{"compound": "Al2CO (aluminum monoxycarbide)", "space_group": "I-42d", "system": "(110) surface plane, film thickness 9.4 Å", "method": "HSE06", "theoretical E_gap [eV]": 2.18}